crystal  space group  case  theory  result
L21 AlRu2Nb  -  (110) surface, film thickness 6.5 Å  r2SCAN+rVV10  density of states within about 0.2 eV of the Fermi level 0.677 states/eV per atom
Cu3AgO2  #166  (0001) surface, film thickness 6.2 Å  MACE-MPA-0 (machine-learned potential)  surface energy 0.29 J/m2